Computed values

VCr$_2$Mn intermetallic in I4/mmm, Cd at the Mn position (Cd$_{Mn}$), substitution level 1/8
functional: TM
N(E) within ~0.4 eV of E$_F$: 0.782 states/eV per atom

B2 PdCu in Pm-3m
functional: WC
N(E) within ~0.4 eV of E$_F$: 1.115 states/eV per atom

eta-Ta2N3 in Pnma
functional: DFT-LDA
N(E) within ~0.4 eV of E$_F$: 0.290 states/eV per atom

calcium titanium oxide (Ca$_4$Ti$_4$O$_{11}$) in Pm, neutral Ti vacancy (V$_{Ti}$) (5-fold site), periodic cell with 38 atoms
functional: DFT (PBEsol)
N(E) within ~0.4 eV of E$_F$: 0.000 states/eV per atom
total spin magnetic moment of the cell: 0.000 μ_B
maximum local spin moment: 0.000 μ_B

Pt$_3$Pd$_3$Ge$_2$Si in P$\bar{6}$
functional: DFT-LDA
N(E) within ~0.4 eV of E$_F$: 0.231 states/eV per atom

SnZnGe$_2$O$_6$ in R3, neutral O vacancy (V$_{O}$) (2-fold site), periodic cell with 40 atoms
functional: r2SCAN meta-GGA
N(E) within ~0.4 eV of E$_F$: 0.002 states/eV per atom

TaSi2 in P3212, W substituting for Si, 1 in 18
functional: r2SCAN meta-GGA
N(E) within ~0.4 eV of E$_F$: 0.317 states/eV per atom

TiNb$_2$Cu$_{12}$ intermetallic in I4/m
functional: EV93
N(E) within ~0.4 eV of E$_F$: 0.584 states/eV per atom

zirconium copper nitride (Zr$_4$CuN$_2$) in P2$_1$/m, W at the Zr position (W$_{Zr}$) (16-fold site), substitution level 1/16
functional: SOGGA
N(E) within ~0.4 eV of E$_F$: 0.465 states/eV per atom

HfZr3 in Pmm2, neutral Zr vacancy (site 3 of 3), 32-atom cell
functional: r2SCAN meta-GGA
N(E) within ~0.4 eV of E$_F$: 0.945 states/eV per atom

β-wolfram, substitutional Si (Si$_{W}$) (12-fold site), substitution level 1/32
functional: HSE06 hybrid DFT
N(E) within ~0.4 eV of E$_F$: 0.364 states/eV per atom

Pd6Ge2S in P-62m, Mn substituting for Pd (4-fold site), 5.56% Mn
functional: DFT (PBEsol)
N(E) within ~0.4 eV of E$_F$: 0.369 states/eV per atom
spin polarisation in the vicinity of the Fermi level: -6.98 %
total spin magnetic moment of the cell: 1.246 μ_B
maximum local spin moment: 1.636 μ_B

titanium tantalum carbide (Ti$_3$TaC) in C2/m, O at the C position (O$_{C}$), substitution level 1/6
functional: vdW-DF2
N(E) within ~0.4 eV of E$_F$: 1.009 states/eV per atom

Mn$_2$CoIn intermetallic in F$\bar{4}$3m, Zn at the Co position (Zn$_{Co}$), substitution level 1/8
functional: N12
remark: doubtful
N(E) within ~0.4 eV of E$_F$: 0.915 states/eV per atom
spin polarisation in the vicinity of the Fermi level: 11.45 %
total spin magnetic moment of the cell: 13.38 μ_B
maximum local spin moment: 3.240 μ_B

YbHg$_2$ intermetallic in P6/mmm
functional: DFT (PBEsol)
remark: doubtful: the average over energy may be far from the value at the Fermi level itself, and can even change the other way
N(E) within ~0.4 eV of E$_F$: 3.961 states/eV per atom

Hf2NiSi2 in C2/m, neutral H interstitial, 30-atom cell
functional: HSEsol
remark: doubtful: the average over energy may be far from the value at the Fermi level itself, and can even change the other way
N(E) within ~0.4 eV of E$_F$: 0.358 states/eV per atom